Calculated properties

| formula | space group | functional | result |
|---|---|---|---|
| La-Sc-Ag-Sn compound LaSc2Ag2Sn2 | #166 | r2SCAN | electrons per atom (filled shells, Ag 4d) 9.7; band centre from the Fermi level (filled shells, Ag 4d) -5.83 eV; electrons per atom (filled shells, Sn 5s) 1.4; band centre from the Fermi level (filled shells, Sn 5s) -7.89 eV; electrons per atom (filled shells, Sn 5p) 3.3; band centre from the Fermi level (filled shells, Sn 5p) -2.53 eV |
| Sc-Zr-Ir compound ScZr2Ir3 | #123 | r2SCAN | electrons per atom (filled shells, Sc 3d) 1.8; band centre from the Fermi level (filled shells, Sc 3d) -3.08 eV; electrons per atom (filled shells, Zr 4d) 3.0; band centre from the Fermi level (filled shells, Zr 4d) -3.60 eV; electrons per atom (filled shells, Ir 5d) 8.0; band centre from the Fermi level (filled shells, Ir 5d) -3.40 eV |
| Ba4MgGa3 | Pmm2 | r2SCAN | electrons per atom (filled shells, Ba 5p) 6.0; band centre from the Fermi level (filled shells, Ba 5p) -14.27 eV; electrons per atom (filled shells, Ga 4s) 1.5; band centre from the Fermi level (filled shells, Ga 4s) -5.84 eV; electrons per atom (filled shells, Ga 4p) 3.1; band centre from the Fermi level (filled shells, Ga 4p) -1.34 eV |
| tin tantalum telluride SnTaTe2 | #187 | r2SCAN+rVV10 | electrons per atom (filled shells, Sn 5s) 1.8; band centre from the Fermi level (filled shells, Sn 5s) -6.55 eV; electrons per atom (filled shells, Sn 5p) 2.2; band centre from the Fermi level (filled shells, Sn 5p) -2.61 eV; electrons per atom (filled shells, Ta 5d) 4.2; band centre from the Fermi level (filled shells, Ta 5d) -2.40 eV |